Within vdW-DF3-opt2, tetragonal Mo₅W₄Zr in P4/mmm is found to have a DOS near EF (about ±0.2 eV) of 0.593 states/eV per atom. Within r²SCAN, tetragonal Ga₅SnTi₄(110) in P4/m (17.9 Å slab) is found to have a DOS near EF (about ±0.2 eV) of 0.635 states/eV per atom.